crystal & space group & case & theory & kinetic energy fraction of the mode localized on a C neighbor at 1.09 Å from the defect H & fraction of the mode's kinetic energy localized on the defect's N atom & polar angle θ of the displacement relative to c (defect N) [degrees] \\
\hline
4H-SiC & P63mc & interstitial H next to interstitial N, 4H polytype, charge +1, Cs symmetry, local vibrational mode: the 3rd highest of 5, mainly a stretch of C-N & DFT (r2SCAN) & 0.52 & 0.46 & 69 \\